| crystal | symmetry | case | theory | remark | result |
|---|---|---|---|---|---|
| intermediate complex in the ligand exchange RuCl2(CO)3 + Al(CH3)3 → Ru(CH3)Cl(CO)3 + Al(CH3)2Cl in the gas phase | - | total spin 0, having both the existing and the new bonds | r2SCAN-D4//ωB97X-D3(BJ) | not checked against measurements | relative enthalpy ΔH at 298 K (isolated reactants taken as zero) -153.9 kJ mol⁻¹ |
| nitrided SiO2 on the polar faces of 4H-SiC | - | Si atom (bonded to 1 H at 1.46 Å, 2 O at 1.62 to 1.65 Å and 1 N at 1.72 Å; bonded to the added H; 1.8 Å into the amorphous SiO2 from the interface at the Si face (0001) of 4H-SiC) at an O vacancy with added 2 H (charge 0; 1.3 Å into the amorphous SiO2 from the interface at the Si face (0001) of 4H-SiC) in a stack | PBEsol ΔSCF on HSE06 geometries | atoms' shifts narrowly missed their lab check; one small model of the interface; the frozen core made Si's shifts 12% too large in test molecules; includes this model's interface dipole | Si 2p core-level shift relative to the mean binding energy inside defect-free 4H-SiC 1.16 eV; Si 2p initial-state shift with respect to the average binding energy in the interior of the 4H-SiC without the defect 0.18 eV; Si 2p final-state shift with respect to the mean line in the interior of pristine 4H-SiC 0.98 eV |
| nitrogen ingress at the stepped (10-15) face of ruthenium | - | most weakly bound atom of a 9.9 atoms/nm² N adlayer (10 per cell), the rest remaining adsorbed, from its most stable subsurface site within 2.15 Å of the surface to its most stable site at a depth of 2.15–4.3 Å | RPBE + harmonic transition-state theory on rescaled rev-vdW-DF2 geometries and vibrations | not checked against measurements | common logarithm of the first-order rate constant (s⁻¹) at 200 °C -6.5; common logarithm of the first-order rate constant (s⁻¹) at 300 °C -3.1; common logarithm of the first-order rate constant (s⁻¹) at 400 °C -0.7 |
| cubic ZrN | Fm-3m, #225 | randomly placed Ta atoms on Zr sites, 12.0 defects per 100 lattice sites, i.e. 24% of the Zr sublattice, static lattice, directionally averaged | PBEsol + Kubo-Greenwood | spin-orbit coupling, which is left out, could raise it | residual resistivity ρ0 7.1 μΩ·cm; ρ_res/c (c = defect concentration) 0.59 μΩ cm per % of sites |
| bilayer of a-HfO2 on top of a-Al2O3 | - | Hf atom (bonded to 7 O at 1.99 to 2.43 Å; 2.7 Å from the defect's centre; 1.0 Å into the amorphous HfO2 from the interface) at interstitial H (charge +1; 0.7 Å into the amorphous HfO2 from the interface) in a stack | HSE06 ΔSCF | atoms' shifts narrowly missed their lab check; one small model of the interface; includes a wider rearrangement of the stack; the frozen core made Hf's shifts 21% too large in test molecules | Hf 4f BE shift (reference: mean peak position inside the amorphous HfO2, defect absent) 0.73 eV |
| fluorine-passivated Si(100)-2×1 surface with one fluorine atom on each dimer atom | - | etch step (*Si)2(*SiF)SiF + H2O(g) → (*Si)2SiF(OH) + *SiHF (H2O breaking the Si-Si dimer bond), simulation box with 1.18 nm² in-plane area | rev-vdW-DF2//r2SCAN+rVV10 | r2SCAN+rVV10 missed its lab check on barriers | activation energy from the adsorbed state 1.15 eV |
| rock-salt MgO | - | substitutional Na on the Mg site, charge 0, spin 1/2, about Cs symmetry, nucleus: Na with 6 O at 2.17 to 2.23 Å, part of the defect, 2.23 Å from the atom with the most spin | r2SCAN on HSE06 geometries | HSE06, which gave the structure, may spread the hole too far; its structure isn't quite that of the measured centre; the isotropic part lacks core polarization | isotropic ²³Na HFCC -8.63 MHz; b(²³Na) [A∥ = a + 2b] 2.24 MHz |
| reaction Ti(N(CH3)2)3Cp(g) + SiH4(g) → TiSi(s) + 3 CH3NCH2(g) + 5/2 C2H4(g) + H2(g) | - | - | CCSD(T) with measured sublimation enthalpies and rev-vdW-DF2's formation energy of the solid | - | ΔH(298 K) of reaction 3.65 eV |